PBEsol on HSE06 geometries run on B1 magnesium oxide, Li_Mg–Li_Mg, charge 0, spin 1, about D2h symmetry, nucleus: Mg with 6 O at 2.04 to 2.12 Å, 2.1 Å from the atom with the most spin, mean of 4 alike (remark: HSE06, which gave the structure, may spread the hole too far; not a gapped ground state in this method; the isotropic part lacks core polarization) finished: A_iso(²⁵Mg) = 1.23 MHz, anisotropic ²⁵Mg hyperfine coupling constant b (A∥ = a + 2b) = -0.18 MHz